1. C16H16Ag2F6N2O6S4 (space group P-1): r²SCAN+rVV10 gap slope with pressure -80.2 meV/GPa, calculated gap slope with log volume 1.22 eV, calculated least direct gap slope with log volume 1.22 eV, hydrostatic bulk modulus 15.2 GPa
2. Cs2ZrW3O12 (space group C2): DFT-r2SCAN gap slope with pressure -12.2 meV/GPa, calculated gap slope with log volume 1.12 eV, calculated least direct gap slope with log volume 1.31 eV, hydrostatic bulk modulus 91.4 GPa
3. K2PbRh2O6 (space group C2/m): DFT-r2SCAN gap slope with pressure 33.9 meV/GPa, calculated gap slope with log volume -2.75 eV, calculated least direct gap slope with log volume -2.71 eV, hydrostatic bulk modulus 80.9 GPa
4. Bi2ZnSe4 (space group C2/m): r²SCAN+rVV10 gap slope with pressure -49.6 meV/GPa, calculated gap slope with log volume 1.80 eV, calculated least direct gap slope with log volume 2.15 eV, hydrostatic bulk modulus 36.2 GPa
5. SrIrSiO6 (space group P312): DFT-r2SCAN gap slope with pressure -3.5 meV/GPa, calculated gap slope with log volume 0.40 eV, calculated least direct gap slope with log volume 0.40 eV, log moment slope with log volume 0.03, hydrostatic bulk modulus 115 GPa
6. K2Zn2Si8O19 (space group C2): DFT-r2SCAN gap slope with pressure 50.0 meV/GPa, calculated gap slope with log volume -2.28 eV, calculated least direct gap slope with log volume -3.09 eV, hydrostatic bulk modulus 45.6 GPa
7. FeSi4P4 (space group P1): DFT-r2SCAN gap slope with pressure 4.2 meV/GPa, calculated gap slope with log volume -0.50 eV, calculated least direct gap slope with log volume -0.11 eV, hydrostatic bulk modulus 120 GPa
8. Ba2GeO4 (space group P21/c): DFT-r2SCAN gap slope with pressure 97.9 meV/GPa, calculated gap slope with log volume -6.66 eV, calculated least direct gap slope with log volume -6.99 eV, hydrostatic bulk modulus 68.0 GPa
9. Ca2MnFeO5 (space group Pnma): r²SCAN+U gap slope with pressure 0.8 meV/GPa, calculated gap slope with log volume -0.10 eV, log moment slope with log volume 0.20, hydrostatic bulk modulus 134 GPa
10. ordered Mg0.8Cd0.2S (space group I-4m2): DFT-r2SCAN gap slope with pressure 66.1 meV/GPa, calculated gap slope with log volume -3.96 eV, calculated least direct gap slope with log volume -3.96 eV, hydrostatic bulk modulus 59.9 GPa
11. SrTe2O5 (space group P21/c): DFT-r2SCAN gap slope with pressure -76.9 meV/GPa, calculated gap slope with log volume 1.80 eV, calculated least direct gap slope with log volume 1.80 eV, hydrostatic bulk modulus 23.4 GPa
12. C2H12O4S (space group P21/c): r²SCAN+rVV10 gap slope with pressure -14.8 meV/GPa, calculated gap slope with log volume 0.17 eV, calculated least direct gap slope with log volume 0.15 eV, hydrostatic bulk modulus 11.8 GPa
13. Ba2Fe2OSe2F2 (space group I4/mmm): DFT-r2SCAN gap slope with pressure -7.2 meV/GPa, calculated gap slope with log volume 0.48 eV, calculated least direct gap slope with log volume 0.48 eV, log moment slope with log volume 0.09, hydrostatic bulk modulus 66.7 GPa
14. CaSiAs2 (space group I-42d): DFT-r2SCAN gap slope with pressure -68.1 meV/GPa, calculated gap slope with log volume 2.85 eV, hydrostatic bulk modulus 41.9 GPa
15. YGa2BO6 (space group C2/c): DFT-r2SCAN gap slope with pressure 28.4 meV/GPa, calculated gap slope with log volume -3.68 eV, calculated least direct gap slope with log volume -3.53 eV, hydrostatic bulk modulus 130 GPa
16. K2Li14Pb3O14 (space group Immm): DFT-r2SCAN gap slope with pressure 60.5 meV/GPa, calculated gap slope with log volume -4.69 eV, calculated least direct gap slope with log volume -4.55 eV, hydrostatic bulk modulus 77.5 GPa